Formula & Space group & Case & Method & Remark & Result \\
\hline
CdMn2ZnSe4 & Pm & - & DFT-PBE & not the ground state & average volume per atom 26 A^3/atom \\
AuAsO2 & R-3m & - & DFT-PBEsol & doubtful: the gap is so narrow that the bands may be inverted & conduction-band effective mass 0.40 m_0 \\
indium aluminum oxide (InAlO₃) & R3c, rhombohedral & - & MACE-MPA-0+D3(BJ) (machine-learned potential) & - & average volume per atom 10 A^3/atom \\
HfTiO4 & Pmmn & at 2 GPa & DFT-PBEsol & - & average volume per atom 10 A^3/atom \\